Computed values

According to transition-state theory on rev-vdW-DF2//r²SCAN+rVV10, the reaction Hf(OtBu)4 → C16H35HfO4* + H* (by C-H scission; Hf(OtBu)4 = tetrakis(tert-butoxo)hafnium) at a full inhibitor layer of 3-hexyne (bound by hexyne → C6H9* + ½ H2; 3.4 per nm²) on clean (110) surface of tungsten (supercell area 1.48 nm², p_gas = 10 Pa) (remark: not checked against measurements; with estimated vibrations) has an Arrhenius activation energy for reaction from the adsorbed state (250 °C) of 2.63 eV, a base-10 logarithm of the unimolecular rate constant from the adsorbed state in s⁻¹ at 250 °C of -15.6, a base-10 logarithm of the reverse rate coefficient in s⁻¹ at 250 °C of 9.4 and a log10 of the reactive sticking coefficient at 250 °C of -30.6.